triclinic As₄Hf₃Ni₄ (P1, No. 1) / HISS / density of states within about 0.4 eV of the Fermi level 0.137 states/eV per atom
orthorhombic CaLa₃Pt₂ (Pmc2₁, No. 26), neutral La on the Ca site (LaCa), 24-atom cell / DFT (r2SCAN) / density of states within about 0.4 eV of the Fermi level 0.932 states/eV per atom
MgY2Zn2Cd2 (C2/m) / GAM / density of states within about 0.4 eV of the Fermi level 0.621 states/eV per atom
RuCo2Ni3Al6 (Pmm2) / DFT (r2SCAN) / density of states within about 0.4 eV of the Fermi level 0.337 states/eV per atom / spin polarisation near the Fermi level 14.94 %
orthorhombic AuNi₄Zn₃ (Pmma, No. 51), neutral Ni on the Zn site (NiZn) (site 3 of 3), 32-atom cell / DFT-PBEsol / density of states within about 0.4 eV of the Fermi level 0.796 states/eV per atom
monoclinic Au₂Cu₃InSn₆ (Cm, No. 8), neutral vacant Cu site (VCu) (next to 1 Au, 1 Cu and 6 Sn), 36-atom cell / BEEF-vdW / density of states within about 0.4 eV of the Fermi level 0.372 states/eV per atom
Sn3Si8C3 (Cm), neutral Si vacancy (site 3 of 8), 42-atom cell / HISS / density of states within about 0.4 eV of the Fermi level 0.172 states/eV per atom
monoclinic Pb₄Se₃ (C2/m, No. 12) / DFT (r2SCAN) / density of states within about 0.4 eV of the Fermi level 0.365 states/eV per atom
hexagonal Co₇P₄ (P6̄m2, No. 187), neutral vacant Co site (VCo) (12-fold site), 33-atom cell / DFT (r2SCAN) / density of states within about 0.4 eV of the Fermi level 0.514 states/eV per atom / spin polarisation near the Fermi level -20.13 % / net spin moment of the cell 7.064 μB / largest spin moment on one atom 1.385 μB
trigonal MoN₆Ta₂W₃ (P3m1, No. 156), neutral vacant N site (VN) (next to 3 Mo and 1 W), 48-atom cell / OFR2 / density of states within about 0.4 eV of the Fermi level 0.566 states/eV per atom
monoclinic ordered Sn₀.₅Ge₀.₅ (Cm, No. 8), P substituting for Ge (PGe) (site 4 of 4), 1 in 16 / DFT-PBEsol / density of states within about 0.4 eV of the Fermi level 0.233 states/eV per atom
W3VS7Se (Pm), neutral S vacancy (site 2 of 7), 24-atom cell / r2SCAN+D3(BJ) / density of states within about 0.4 eV of the Fermi level 0.307 states/eV per atom
hexagonal Ni₃Sn, Li substituting for Ni (LiNi), 1 in 18 / DFT (r2SCAN) / density of states within about 0.4 eV of the Fermi level 0.729 states/eV per atom
orthorhombic Ge₃IrLa₂ (Fmmm, No. 69), Fe substituting for Ir (FeIr), 1 in 4 / hybrid DFT (HSE06) / density of states within about 0.4 eV of the Fermi level 0.343 states/eV per atom / spin polarisation near the Fermi level -2.94 % / net spin moment of the cell 2.55 μB / largest spin moment on one atom 2.919 μB
orthorhombic ordered Hf₀.₂₅Ti₁.₇₅N (Imm2, No. 44), neutral vacant N site (VN) (site 3 of 3), 36-atom cell / HISS / density of states within about 0.4 eV of the Fermi level 0.366 states/eV per atom
trigonal AlC₂MoNb₂ (P3m1, No. 156), neutral vacant Mo site (VMo) (3-fold site), 48-atom cell / DFT (r2SCAN) / density of states within about 0.4 eV of the Fermi level 0.390 states/eV per atom
Zr2MoGe2 (P4/mbm), Ti substituting for Zr, 1 in 12 / HISS / density of states within about 0.4 eV of the Fermi level 0.243 states/eV per atom
tetragonal CN₂Ti₂V (I4/mmm, No. 139), neutral vacant vanadium site (Va_V), 30-atom cell / r2SCAN+rVV10 / density of states within about 0.4 eV of the Fermi level 0.280 states/eV per atom
orthorhombic InLa₂Pt₄Si₃ (C222, No. 21), Ge substituting for Si (GeSi) (4-fold site), 1 in 9 / DFT-PBEsol / density of states within about 0.4 eV of the Fermi level 0.523 states/eV per atom
Zr4PtAg (P4/mmm), neutral Zr-on-Ag antisite, 24-atom cell / DFT-PBEsol / density of states within about 0.4 eV of the Fermi level 0.808 states/eV per atom
trigonal Pt₅S₂Se₃Te₅ (P3m1, No. 156), Bi substituting for Te (BiTe) (site 4 of 5), 1 in 15 / r2SCAN+D3(BJ)-ATM / density of states within about 0.4 eV of the Fermi level 0.290 states/eV per atom
MoSi2-type AlAu₂ (I4/mmm, No. 139), Pt substituting for Al (PtAl), 1 in 9 / BLYP / density of states within about 0.4 eV of the Fermi level 0.285 states/eV per atom
In4Ga (P-1) / DFT (LDA) / density of states within about 0.4 eV of the Fermi level 0.422 states/eV per atom
trigonal F₆LiSrZn (P312, No. 149), neutral vacant F site (VF), 27-atom cell / SOGGA11 / density of states within about 0.4 eV of the Fermi level 0.553 states/eV per atom
FeSn2 (I4/mcm), Ti substituting for Fe, 12.5% Ti / DFT (r2SCAN) (remark: not the ground state) / density of states within about 0.4 eV of the Fermi level 0.537 states/eV per atom / spin polarisation near the Fermi level -20.37 % / net spin moment of the cell 14.5 μB / largest spin moment on one atom 2.621 μB
monoclinic NSSc₄ (C2/m, No. 12), Br substituting for S (BrS), 1 in 6 / r2SCAN+SOC / density of states within about 0.4 eV of the Fermi level 0.646 states/eV per atom
tetragonal Ag₈Sn (I4/mmm, No. 139) / r2SCAN+SOC (remark: doubtful) / density of states within about 0.4 eV of the Fermi level 0.252 states/eV per atom
orthorhombic FeNi₂Pd₂Zr (Imm2, No. 44) / r2SCAN-L / density of states within about 0.4 eV of the Fermi level 0.889 states/eV per atom / spin polarisation near the Fermi level -47.99 % / largest spin moment on one atom 2.929 μB
rhombohedral AlGa₂Pt₄Y (R3̄m, No. 166) / DFT (r2SCAN) / density of states within about 0.4 eV of the Fermi level 0.257 states/eV per atom
Hf3RhCo2 (P4/mmm), Fe substituting for Co, 1 in 8 / DFT (r2SCAN) / density of states within about 0.4 eV of the Fermi level 0.556 states/eV per atom / spin polarisation near the Fermi level 39.02 %
orthorhombic InMg₅ (Amm2, No. 38) / TASK / density of states within about 0.4 eV of the Fermi level 0.322 states/eV per atom
tetragonal CoGa₅U (P4/mmm, No. 123), neutral Co self-interstitial (Coᵢ), 28-atom cell / DFT-PBEsol / density of states within about 0.4 eV of the Fermi level 0.997 states/eV per atom / spin polarisation near the Fermi level 4.89 % / largest spin moment on one atom 0.605 μB